First-principles data

* Al₅Rh₄Nb [P4/mmm], Ti_{Nb} center, 1 in 4: r²SCAN DOS near E_F (about ±0.4 eV) 0.322 states/eV per atom
* FeMn₅Ge₃ [P6₃/mcm], V_{Fe}× center, 36-atom cell: GGA-PBEsol DOS near E_F (about ±0.4 eV) 0.863 states/eV per atom, spin polarization P close to the Fermi level 4.85 %, total spin moment per cell 48.53 μB, largest local spin magnetic moment μ_spin 2.545 μB
* TiHf₃S₇Se [Cm], V_{S}× center (site 6 of 7), 36-atom cell, from the pure elements: HSE06+D3(BJ) (remark: doubtful: it includes the strain energy of another functional's geometry) defect formation enthalpy ΔH_f 3.33 eV
* OsHBr₄Cl₂ [P1̄]: HSE06+D3 computed VBM–CBM gap 1.46 eV
* CuNiZrSi₂ [I4̄m2], Nb_{Zr} center, 1 in 5: GGA-PBEsol DOS near E_F (about ±0.4 eV) 0.293 states/eV per atom
* stannite-type ZnCu₂GeS₄, Cr_{Zn} center, 1 in 5: DD-r2SCANH computed maximum bandgap in the neighbourhood of the Fermi energy 1.360 eV, computed HOMO-LUMO energy gap ΔE_HL 1.360 eV, total spin moment per cell 4 μB, largest local spin magnetic moment μ_spin 3.493 μB [experiment: undoped ZnCu2GeS4 (stannite, I-42m): band gap = 2.25 eV (300 K, direct)]
* MgZn2S3 [Imm2], (010) surface, 11.6 Å film: r²SCAN ionisation energy 6.72 eV
* (101)-oriented Ru₄NbHf₅ surface [P4/mmm], 12.6 Å film: r2SCAN+rVV10 work function 3.89 eV
* Ga₂ZrMg [P4/mmm]: GGA-PBEsol DOS near E_F (about ±0.4 eV) 0.325 states/eV per atom
* VSiSb [P4/nmm], Vac_{V}× center, 24-atom cell: MS0 DOS near E_F (about ±0.4 eV) 0.329 states/eV per atom
* (010)-oriented GaRhLa₂ surface [P2₁/m], 7.8 Å film: SG4 computed VBM–CBM gap 0.00 eV
* Ag₂RbCs₃P₂ [Pm], V_{P}× center (9-fold site), 32-atom cell, from the pure elements: PET-OMat-S (machine-learned potential) defect formation enthalpy ΔH_f 2.19 eV
* MnCr₅, (100) film, about 13 Å thick ({100} on the underlying cubic axes), with Mo for the outermost Cr: r²SCAN work function 4.64 eV
* AgAu₅ [P6̄m2], Zn_{Ag} center, 1 in 4: MACE-MPA-0 (machine-learned potential) substitution energy -0.21 eV
* Cs2K2ZnSb2 [R-3m], neutral Sb-on-Zn antisite, 28-atom cell: r²SCAN mean outward relaxation of the nearest neighbours around the defect -0.023 Å, maximum change in position of a host atom 1.611 Å
* Ga₄Ni₃IrY₂ [P4̄m2], Ga_{Y}× center, 30-atom cell, from the pure elements: GGA-PBEsol defect formation enthalpy ΔH_f 2.99 eV
* Cu₃Ag₂Co₃ [Cm]: HSE12 DOS near E_F (about ±0.4 eV) 0.254 states/eV per atom
* Mo₃Nb₂N₅ [P6̄m2]: SG4 DOS near E_F (about ±0.4 eV) 0.447 states/eV per atom
* La2NiGaSi2 [Imm2], (100) surface, 4.1 Å film: AM05 (remark: doubtful: it includes the strain energy of another functional's geometry) surface energy σ 1.33 J m-2
* In₆Pd [P4/mmm], Sn_{In} center (site 1 of 3), 1 in 24: BEEF-vdW DOS near E_F (about ±0.4 eV) 0.464 states/eV per atom
* In3GaAl4P8 [P3m1], B substituting for Al (site 2 of 4), 1 in 12: HSE computed maximum bandgap in the neighbourhood of the Fermi energy 1.503 eV, computed HOMO-LUMO energy gap ΔE_HL 1.503 eV
* NiPtTi₂Ge₂ [P4̄m2], As_{Ge} center, 1 in 8: HSE (remark: doubtful: it includes the strain energy of another functional's geometry) substitution energy 0.12 eV
* (100)-oriented AlZn₂Y₂ surface [P4/mbm], 10.4 Å film: HSE DOS near E_F (about ±0.2 eV) 0.765 states/eV per atom
* Ge5Si [C2]: r²SCAN unit-cell edge length a 8.340 Å, lattice constant b 8.354 Å, c lattice constant 7.032 Å